formula & space group & method & result \\
\hline
Sc3Ni4Ga2 & C2/m & r²SCAN & free-carrier plasma frequency 3.53 eV; RMS Fermi velocity 3.57 ×10⁵ m/s; ρ_0λ product 15.5 ×10⁻¹⁶ Ω m²; minimum plasma energy ħω_p 2.57 eV; ω_p,max 4.53 eV; figure of merit ρλ along the optimal transport axis 10.3 ×10⁻¹⁶ Ω m² \\
hexagonal Hf3Ir3GaGe2 & No. 189 & r²SCAN & free-carrier plasma frequency 3.49 eV; RMS Fermi velocity 5.00 ×10⁵ m/s; ρ_0λ product 20.8 ×10⁻¹⁶ Ω m²; minimum plasma energy ħω_p 2.16 eV; ω_p,max 5.22 eV; figure of merit ρλ along the optimal transport axis 9.53 ×10⁻¹⁶ Ω m² \\
Au5ZnSb & P4/mmm & r²SCAN & free-carrier plasma frequency 6.98 eV; RMS Fermi velocity 9.87 ×10⁵ m/s; ρ_0λ product 10.5 ×10⁻¹⁶ Ω m²; minimum plasma energy ħω_p 6.78 eV; ω_p,max 7.37 eV; figure of merit ρλ along the optimal transport axis 9.68 ×10⁻¹⁶ Ω m² \\
orthorhombic Y5Zn2Te2 & No. 63 & r2SCAN+rVV10 & free-carrier plasma frequency 1.87 eV; RMS Fermi velocity 2.27 ×10⁵ m/s; ρ_0λ product 36.4 ×10⁻¹⁶ Ω m²; minimum plasma energy ħω_p 0.91 eV; ω_p,max 2.78 eV; figure of merit ρλ along the optimal transport axis 18.2 ×10⁻¹⁶ Ω m² \\
tetragonal Pa2RhC2 & No. 139 & r²SCAN & free-carrier plasma frequency 3.83 eV; RMS Fermi velocity 4.09 ×10⁵ m/s; ρ_0λ product 15.0 ×10⁻¹⁶ Ω m²; minimum plasma energy ħω_p 1.85 eV; ω_p,max 4.50 eV; figure of merit ρλ along the optimal transport axis 11.1 ×10⁻¹⁶ Ω m² \\
tetragonal SrCoZn2Ga & No. 123 & r²SCAN & free-carrier plasma frequency 2.28 eV; RMS Fermi velocity 3.46 ×10⁵ m/s; ρ_0λ product 41.7 ×10⁻¹⁶ Ω m²; minimum plasma energy ħω_p 2.20 eV; ω_p,max 2.42 eV; figure of merit ρλ along the optimal transport axis 36.8 ×10⁻¹⁶ Ω m² \\
Sc3ZrRu2 & P4/mmm & r²SCAN & free-carrier plasma frequency 4.42 eV; RMS Fermi velocity 4.20 ×10⁵ m/s; ρ_0λ product 11.6 ×10⁻¹⁶ Ω m²; minimum plasma energy ħω_p 3.16 eV; ω_p,max 4.93 eV; figure of merit ρλ along the optimal transport axis 9.68 ×10⁻¹⁶ Ω m² \\
monoclinic Tl3Cr2SbSe6 & No. 12 & r2SCAN+rVV10 & free-carrier plasma frequency 0.73 eV; RMS Fermi velocity 2.52 ×10⁵ m/s; ρ_0λ product 261 ×10⁻¹⁶ Ω m²; minimum plasma energy ħω_p 0.51 eV; ω_p,max 0.94 eV; figure of merit ρλ along the optimal transport axis 168 ×10⁻¹⁶ Ω m² \\
tetragonal Cu4As & No. 87 & r²SCAN & free-carrier plasma frequency 6.08 eV; RMS Fermi velocity 7.63 ×10⁵ m/s; ρ_0λ product 10.7 ×10⁻¹⁶ Ω m²; minimum plasma energy ħω_p 5.45 eV; ω_p,max 6.37 eV; figure of merit ρλ along the optimal transport axis 10.1 ×10⁻¹⁶ Ω m² \\
triclinic PdSe2S2 & No. 2 & r²SCAN & free-carrier plasma frequency 3.89 eV; RMS Fermi velocity 5.19 ×10⁵ m/s; ρ_0λ product 17.9 ×10⁻¹⁶ Ω m²; minimum plasma energy ħω_p 3.07 eV; ω_p,max 4.50 eV; figure of merit ρλ along the optimal transport axis 14.1 ×10⁻¹⁶ Ω m² \\
hexagonal Fe3GeTe2 & No. 194 & r2SCAN+rVV10 & free-carrier plasma frequency 3.24 eV; RMS Fermi velocity 4.62 ×10⁵ m/s; ρ_0λ product 22.5 ×10⁻¹⁶ Ω m²; minimum plasma energy ħω_p 2.11 eV; ω_p,max 3.68 eV; figure of merit ρλ along the optimal transport axis 17.4 ×10⁻¹⁶ Ω m² \\
Y6Si5 & Ibam & r²SCAN & free-carrier plasma frequency 1.65 eV; RMS Fermi velocity 2.24 ×10⁵ m/s; ρ_0λ product 46.6 ×10⁻¹⁶ Ω m²; minimum plasma energy ħω_p 1.34 eV; ω_p,max 1.85 eV; figure of merit ρλ along the optimal transport axis 42.5 ×10⁻¹⁶ Ω m² \\
orthorhombic Ti6TaIn5 & No. 65 & r²SCAN & free-carrier plasma frequency 1.99 eV; RMS Fermi velocity 2.40 ×10⁵ m/s; ρ_0λ product 34.7 ×10⁻¹⁶ Ω m²; minimum plasma energy ħω_p 1.27 eV; ω_p,max 2.47 eV; figure of merit ρλ along the optimal transport axis 22.9 ×10⁻¹⁶ Ω m² \\
monoclinic CaGa3Ge & No. 8 & r²SCAN & free-carrier plasma frequency 4.65 eV; RMS Fermi velocity 8.85 ×10⁵ m/s; ρ_0λ product 21.5 ×10⁻¹⁶ Ω m²; minimum plasma energy ħω_p 3.05 eV; ω_p,max 6.55 eV; figure of merit ρλ along the optimal transport axis 11.9 ×10⁻¹⁶ Ω m² \\
cubic MgZrRhGa & No. 216 & r²SCAN & free-carrier plasma frequency 3.77 eV; RMS Fermi velocity 4.07 ×10⁵ m/s; ρ_0λ product 15.2 ×10⁻¹⁶ Ω m² \\
Zr2AlN & P63/mmc & r²SCAN & free-carrier plasma frequency 4.11 eV; RMS Fermi velocity 5.33 ×10⁵ m/s; ρ_0λ product 16.1 ×10⁻¹⁶ Ω m²; minimum plasma energy ħω_p 3.77 eV; ω_p,max 4.27 eV; figure of merit ρλ along the optimal transport axis 15.8 ×10⁻¹⁶ Ω m² \\
orthorhombic PrNiGe2 & No. 63 & r²SCAN & free-carrier plasma frequency 4.38 eV; RMS Fermi velocity 5.69 ×10⁵ m/s; ρ_0λ product 15.7 ×10⁻¹⁶ Ω m²; minimum plasma energy ħω_p 3.47 eV; ω_p,max 4.82 eV; figure of merit ρλ along the optimal transport axis 13.3 ×10⁻¹⁶ Ω m² \\
LaYCo2Si4 & Pm & r²SCAN & free-carrier plasma frequency 3.35 eV; RMS Fermi velocity 4.34 ×10⁵ m/s; ρ_0λ product 19.9 ×10⁻¹⁶ Ω m²; minimum plasma energy ħω_p 2.57 eV; ω_p,max 4.05 eV; figure of merit ρλ along the optimal transport axis 14.0 ×10⁻¹⁶ Ω m² \\
orthorhombic Sc3Pt4Ga4 & No. 71 & r²SCAN & free-carrier plasma frequency 3.89 eV; RMS Fermi velocity 4.02 ×10⁵ m/s; ρ_0λ product 15.1 ×10⁻¹⁶ Ω m²; minimum plasma energy ħω_p 3.02 eV; ω_p,max 5.01 eV; figure of merit ρλ along the optimal transport axis 8.73 ×10⁻¹⁶ Ω m² \\
orthorhombic TiCoCu & No. 63 & r²SCAN & free-carrier plasma frequency 3.04 eV; RMS Fermi velocity 4.08 ×10⁵ m/s; ρ_0λ product 22.8 ×10⁻¹⁶ Ω m²; minimum plasma energy ħω_p 1.54 eV; ω_p,max 3.63 eV; figure of merit ρλ along the optimal transport axis 16.8 ×10⁻¹⁶ Ω m² \\
tetragonal Pd8In2Te & No. 123 & r²SCAN & free-carrier plasma frequency 3.12 eV; RMS Fermi velocity 4.90 ×10⁵ m/s; ρ_0λ product 28.5 ×10⁻¹⁶ Ω m²; minimum plasma energy ħω_p 3.04 eV; ω_p,max 3.28 eV; figure of merit ρλ along the optimal transport axis 27.2 ×10⁻¹⁶ Ω m² \\
trigonal LaPdPt2Ga2 & No. 164 & r²SCAN & free-carrier plasma frequency 4.76 eV; RMS Fermi velocity 6.54 ×10⁵ m/s; ρ_0λ product 16.2 ×10⁻¹⁶ Ω m²; minimum plasma energy ħω_p 2.88 eV; ω_p,max 5.47 eV; figure of merit ρλ along the optimal transport axis 12.6 ×10⁻¹⁶ Ω m² \\
cubic NiPdGaAl & No. 216 & r²SCAN & free-carrier plasma frequency 7.65 eV; RMS Fermi velocity 9.06 ×10⁵ m/s; ρ_0λ product 7.71 ×10⁻¹⁶ Ω m² \\
Cu2Ge & I4/mmm & r²SCAN & free-carrier plasma frequency 8.44 eV; RMS Fermi velocity 11.2 ×10⁵ m/s; ρ_0λ product 8.05 ×10⁻¹⁶ Ω m²; minimum plasma energy ħω_p 7.11 eV; ω_p,max 9.03 eV; figure of merit ρλ along the optimal transport axis 7.14 ×10⁻¹⁶ Ω m² \\